the deposition of W(s) from WBr₅(g) and 5/2 HCOOH(g), releasing 5/2 CO₂(g) and 5 HBr(g) was studied in optB88-vdW//rev-vdW-DF2 (remark: this method missed its lab check, putting depositions too far uphill), where its electronic reaction energy equals 1.22 eV, its reaction free energy with each gas at 1 bar (200 °C) equals -1.68 eV, its reaction free energy with each gas at 1 bar (300 °C) equals -2.18 eV and its reaction free energy with each gas at 1 bar (400 °C) equals -2.67 eV.

the reaction 1/2 [CoCl2]2(g) + 2/3 SiH3CH3(g) → Co(s) + 2/3 SiCl3CH3(g) + H2(g) was studied in RPBE//rev-vdW-DF2 (remark: this method missed its lab check, putting depositions too far uphill), where its electronic reaction energy equals -1.93 eV, its reaction free energy with each gas at 1 bar (200 °C) equals -1.98 eV, its reaction free energy with each gas at 1 bar (300 °C) equals -1.98 eV and its reaction free energy with each gas at 1 bar (400 °C) equals -1.99 eV.

the reaction 3 Al(CH3CH(CH2)CH3)3(g) + 1/2 [Cu(Me-amd)]2(g) → CuAl2(s) + Al(CH3CH(CH2)CH3)2(Me-amd)(g) + 7 CH3C(CH2)CH3(g) + 7/2 H2(g) (Me-amd: N,N'-dimethylacetamidinate) was studied in r²SCAN+rVV10//rev-vdW-DF2 (remark: this method missed its lab check, putting depositions too far uphill), where its electronic reaction energy equals 2.76 eV, its reaction free energy with each gas at 1 bar (200 °C) equals -3.85 eV, its reaction free energy with each gas at 1 bar (300 °C) equals -5.03 eV and its reaction free energy with each gas at 1 bar (400 °C) equals -6.20 eV.

the reaction Rh(hfac)(CO)2(g) + 5/2 H2(g) → Rh(s) + 2 CF3CHO(g) + 2 CO(g) + CH4(g) (hfac: hexafluoroacetylacetonate) was studied in rev-vdW-DF2 (remark: this method missed its lab check, putting depositions too far uphill), where its electronic reaction energy equals 1.01 eV, its reaction free energy with each gas at 1 bar (200 °C) equals -0.38 eV, its reaction free energy with each gas at 1 bar (300 °C) equals -0.70 eV and its reaction free energy with each gas at 1 bar (400 °C) equals -1.02 eV.